We ran HSE06@PBE on orthorhombic GeF2 [P212121] (uniaxially strained by +3% along [001]) and found that its computed Eg^dir is 5.571 eV.